Computed values

Q: What does PBEsol+D3 give for ordered Na0.5Li0.5S (No. 156) (+1.5% biaxial strain parallel to (0001), zero out-of-plane strain)?
A: The electron band mass is 0.57 m₀.

Task: estimate the DFT-PBE result for LiBaTiBiO6 (No. 216) (under 12 GPa pressure).
Answer: cell volume per atom 13 Å³ per atom

Q: What does DFT-PBEsol give for a 2D form of GeP?
A: The a-axis length is 3.639 Å, the lattice parameter b is 21.05 Å, the average nearest-neighbor distance is 2.338 Å and the separation of the outermost nuclei along the surface normal is 4.923 Å.

Q: What does WC give for B2 NbRu?
A: The average DOS within approximately ±0.2 eV of the Fermi level is 1.528 states/eV per atom and the mean carrier speed at the Fermi energy is 3.308 10⁵ m/s.

Task: estimate the DFT (LDA) result for TaHfW2N4 (No. 25) (Pmm2 chemical order, 67% hetero-pairs).
Answer: cell volume per atom 10 Å³ per atom

Task: estimate the r2SCAN+rVV10 result for Sr2TiZrO6 (No. 123) (with the lattice vectors of Ca2TiZrO6).
Answer: calculated direct gap Eg,dir 2.982 eV

Task: estimate the DFT-PBE result for KSn2AsBr2 (P-6m2) (+2.4% shear strain between [0001] and [11-20]).
Answer: energy difference ΔE with respect to the unstrained lattice 0.948 meV per atom and shear stress 0.395 GPa

Q: What does GW (G₀W₀@PBE) give for PbGeC2 (No. 156)?
A: The calculated electronic band gap is 0.7 eV.

Task: estimate the GFN1-xTB (tight binding) result for thiospinel CuTi2S4 (Fd-3m) (+1% biaxial strain in the (001) plane).
Answer: average DOS within approximately ±0.4 eV of the Fermi level 1.021 states/eV per atom, energy difference ΔE with respect to the unstrained lattice 1.248 meV per atom and avg. in-plane stress (+ = tension) 1.030 GPa

Q: What does DFT-PBE give for α-Sr2CrO4 (I4/mmm)?
A: The total magnetic moment per atom is 0.3 μB/atom.

Task: estimate the DFT-r2SCAN result for PtNi3Ge4 (No. 6) (-0.5% (100) biaxial strain).
Answer: average DOS within approximately ±0.2 eV of the Fermi level 0.324 states/eV per atom

Q: What does DFT-PBEsol give for Ru5Ni3 (Pmm2) (-1.2% biaxial strain in the (001) plane)?
A: The a-axis length is 2.619 Å, the lattice parameter b is 4.077 Å, the c is 9.148 Å, the ρ is 11.59 g/cm³, the average nearest-neighbor distance is 2.535 Å and the shortest center-to-vertex distance in the Ni coordination polyhedron is 2.522 Å.